Computed values

According to r2SCAN+rVV10, Bi₂IInSe₄ (#63) has a formation energy per atom of -0.5 eV/atom.